{"formula": "gas-phase negative ion formation via e⁻ + PtBr2 → PtBr⁻ + Br", "xc": "ωB97M-V//ωB97X-D3(BJ)", "remark": "not checked against measurements", "reaction threshold energy from thermochemistry at 0 K [eV]": 0.72}
{"formula": "the gas-phase dissociative electron attachment e⁻ + C6F12O → (CF3)2CFCO⁻ (as loosely held pieces) + C2F5", "case": "parent molecule: perfluoro(2-methyl-3-pentanone)", "xc": "ωB97M-V//ωB97X-D3(BJ)", "remark": "not checked against measurements", "reaction threshold energy from thermochemistry at 0 K [eV]": 0.69}
{"formula": "gas-phase dissociative ionization e⁻ + GeCl3(acac) → GeCl2(acac) + Cl⁺ + 2 e⁻", "case": "acac: acetylacetonato", "xc": "ωB97M-V//ωB97X-D3(BJ)", "remark": "not checked against measurements", "reaction threshold energy from thermochemistry at 0 K [eV]": 16.42}
{"formula": "gas-phase electron-impact dissociative ionization e + Si(GeH3)F3 → Si(GeH3)F2⁺ + F + 2e", "xc": "PBE0-D3(BJ)//ωB97X-D3(BJ)", "remark": "not checked against measurements", "reaction threshold energy from thermochemistry at 0 K [eV]": 14.07}
{"formula": "gas-phase dissociative ionization e⁻ + SiMe2(OtBu) → SiMe2⁺ + OtBu + 2 e⁻", "xc": "PBE0-D3(BJ)//ωB97X-D3(BJ)", "remark": "not checked against measurements", "reaction threshold energy from thermochemistry at 0 K [eV]": 11.39}
{"formula": "dissociative ionization of gaseous LuS by electron impact to form Lu⁺ + S + 2 e⁻", "xc": "CCSD(T)//ωB97X-D3(BJ)", "remark": "not checked against measurements", "reaction threshold energy from thermochemistry at 0 K [eV]": 10.25}
{"formula": "ionizing collision of an electron with a free AlClI molecule producing AlI + Cl⁺ + 2e", "xc": "ωB97M-V//ωB97X-D3(BJ)", "remark": "not checked against measurements", "reaction threshold energy from thermochemistry at 0 K [eV]": 15.93}
{"formula": "the gas-phase dissociative ionization e⁻ + GeMe3(CF3) → GeMe3⁺ + CF3 + 2 e⁻", "xc": "r²SCAN-D4//ωB97X-D3(BJ)", "remark": "not checked against measurements", "reaction threshold energy from thermochemistry at 0 K [eV]": 9.66}